DFT results

We ran rev-vdW-DF2 on the surface reaction N₂O* → N₂* + O* over Mo(110) in the presence of 2.3 adsorbed acac groups per nm² (1.75 nm² cell, acac: acetylacetonate) (remark: this method missed its lab check on clean surfaces' barriers; the layer has a lower arrangement that the search missed; the layer rearranges into a higher form than its reference, and a lower one may exist) and found that its energy of the transition state relative to the gas-phase reactant is -2.80 eV.
When the reaction (CH3)2NNH2* → N(CH3)2* + NH2* on Rh(111) precovered with 1.9 (EtCp) per nm² (1.57 nm² cell) is calculated with r2SCAN+rVV10//rev-vdW-DF2 (remark: the same calculation in rev-vdW-DF2 missed its lab check on clean surfaces' barriers; any barrier to entering the layer is left out; the slab's lower magnetic state isn't used), the energy of the transition state relative to the gas-phase reactant is -0.96 eV.
We ran rev-vdW-DF2 on the reaction Ru(dmpd)2* → Ru(dmpd)* + dmpd* on Ru(0001) precovered with 0.6 dmpd per nm² (1.59 nm² cell, dmpd: 2,4-dimethylpentadienyl) (remark: this method missed its lab check on clean surfaces' barriers; the path may rise further; any barrier to entering the layer is left out; only an estimate, as no saddle converged) and found that its energy of the transition state relative to the gas-phase reactant is -0.07 eV.
We ran rev-vdW-DF2 on the dissociation of adsorbed CH₃CH(CH₃)OH into adsorbed CH₃CH(CH₂)OH and H on Ir(111) at an EtCp precoverage of 1.9 nm⁻² (surface cell area 1.61 nm²) (remark: this method missed its lab check on clean surfaces' barriers; any barrier to entering the layer is left out) and found that its energy of the transition state relative to the gas-phase reactant is 0.15 eV.